Calculated properties

Mo(110), with half a layer of O in threefold hollows (2×1), surface Mo atom (bonded to 2 O, H and 10 Mo; 1.1 Å below the adsorbate-free surface's top heavy atom) beside reacted SiHMe3 (split into C3H9Si (on O) and H (on Mo)), coverage 0.89 per nm² by PBEsol ΔSCF on r²SCAN+rVV10 geometries (remark: its lab check passed, but had no case like this; other products may be lower) -> Mo 3d5/2 core-level binding energy relative to EF (calibrated against one experimental peak) 228.24 eV, EB(Mo 3d5/2) − EB(substrate Mo 3d5/2) 0.35 eV